Simulation summary

formula; system; functional; nuclear quadrupole coupling constant (NQCC) of gallium-69 [MHz]; atomic spin population (Voronoi partitioning) [electrons]
wurtzite gallium mononitride; germanium incorporated on the gallium sublattice neighboring manganese incorporated on the gallium sublattice, charge 0, spin 5/2, about C1 symmetry, nucleus: Ga with 4 N at 1.90 to 1.96 Å, 3.18 Å from the atom with the most spin; DD-PBE0 on HSE06 geometries; -12.1; 0.011